Formula; System; Theory; Remark; Gibbs energy change under standard-state conditions at 25 °C [kJ/mol]
aqueous conversion of [Zr(C2H3O2)(OH)(H2O)6]²⁺ (square antiprismatic, singlet, ligand bound by 1 carboxyl O) to [Zr(C2H3O2)(OH)(H2O)5]²⁺ (dodecahedral, singlet, ligand bound by 2 carboxyl O); "balanced by liquid water; ligand, in any protonation state: acetate"; ωB97M-V/SMD//B3LYP-D4 with 12 explicit outer waters and a learned potential's vibrations; "not checked against measurements; unsure by about 10 kJ/mol"; 9.0